DFT results

[DFT-PBEsol] Al2OTi6 (P-3m1) (remark: without LO-TO splitting): ω_max(Γ) = 497 cm⁻¹
[DFT-r2SCAN] BiCa (P4/mmm): ΔEf = -0.84 eV per atom
[DFT-HSE06] Cd2Hg2Se5Zn (I-4m2): theoretical maximum bandgap in the neighbourhood of the Fermi energy = 0.746 eV, theoretical energy gap between occupied and unoccupied states = 0.746 eV
[DFT (LDA)] CSV2 (R-3m), point defect Se_S, substitution level 1/7 (remark: doubtful: it includes the strain energy of another functional's geometry): ΔE_sub = 1.12 eV
[DFT-r2SCAN] AuCu2 (I4/mmm): unit-cell parameter a = 3.084 Å, lattice parameter c = 8.538 Å
[DFT-HSE06] Ca2GeS4 (Ama2), point defect Sn_Ge, substitution level 1/4: theoretical maximum bandgap in the neighbourhood of the Fermi energy = 3.733 eV, theoretical energy gap between occupied and unoccupied states = 3.733 eV
[DFT-PBEsol] Ag6BaIn6 (C2/m), neutral point defect V_In (site 2 of 3), supercell of 26 atoms: D(E) averaged from about 0.4 eV below to about 0.4 eV above EF = 0.388 states/eV per atom
[DFT-PBEsol] La2NiO4 (Cmce), point defect P_O (next to 2 Ni), 6.25% P-doped: D(E) averaged from about 0.4 eV below to about 0.4 eV above EF = 0.320 states/eV per atom, spin polarization around the Fermi energy = -27.39 %, cell spin magnetic moment = 2.997 μB, maximum local spin moment = 1.011 μB
[DFT-HSE06] beta-cristobalite SiO2 (I-42d), Ir substituting for Si, 1 in 16: theoretical energy gap between occupied and unoccupied states = 2.839 eV, cell spin magnetic moment = 3 μB, maximum local spin moment = 1.502 μB
[DFT-HSE06] RhSbSe4, point defect As_Se (next to 1 Rh and 2 Sb) in a sheet, substitution level 1/24 (remark: doubtful: it includes the strain energy of another functional's geometry): ΔE_sub = 1.55 eV
[DFT-r2SCAN] In3Ga3Al2P8 (Pmm2), neutral Al-on-In antisite (site 2 of 2), 64-atom cell, from the pure elements: formation enthalpy = -0.87 eV
[DFT-PBEsol] beta-HgS (F-43m), point defect Sb_S, substitution level 1/16: theoretical energy gap between occupied and unoccupied states = 0.000 eV